DFT results

Compound & Symmetry & Case & Method & Remark & Result & observed \\
\hline
AlCd3Pt4 & I4/mmm & - & HSE06 & - & volume per atom 16.4 A^3/atom & - \\
L12 InAg3 & - & +1.2% uniaxial strain along [110] & PBEsol & - & N(E) within ~0.2 eV of E_F 0.288 states/eV per atom; Fermi velocity averaged over the Fermi surface 12.40 10⁵ m/s; strain energy 0.543 meV/atom; uniaxial stress (+ tensile, − compressive) 0.702 GPa & - \\
Bi2Te3-type indium(III) telluride & - & at 0.5 GPa & r2SCAN+D3(BJ) & - & a 4.257 Å; c-axis lattice parameter 29.05 Å; mass density 6.693 g/cm³; mean NN distance 2.926 Å; shortest In–neighbor distance in the first coordination shell 2.874 Å; maximum first-shell bond length around indium 3.132 Å & In2Te3 (F-43m) at ambient pressure: density 5.75 g/cm³; In2Te3 (tetradymite type, R-3m): a = 4.27, c = 29.65 Å (high-pressure phase) \\
CsCl-type CoSi & Pm-3m & +0.8% uniaxial strain along [001] & SevenNet-l3i5 (machine-learned potential) & - & strain energy -0.150 meV/atom; uniaxial stress (+ tensile, − compressive) -0.584 GPa & - \\
ScCuPb & P63mc & - & PBEsol & without LO-TO splitting & top zone-centre optical mode 236 cm-1 & - \\
SmMn2Sn2 & I4/mmm & on the lattice of SmMn2Ge2 & PBEsol & - & magnetic moment 1.88 μB/atom & - \\
HfZrVSe6 & R3 & - & LDA & doubtful: it includes the strain energy of another functional's geometry & formation energy per atom -1.06 eV per atom & - \\
SiP2O6F2 & P-3 & +1.5% biaxial strain in the (0001) plane & HSE06+D3 & - & relative change in the (0001) interplanar spacing -1.852 % & - \\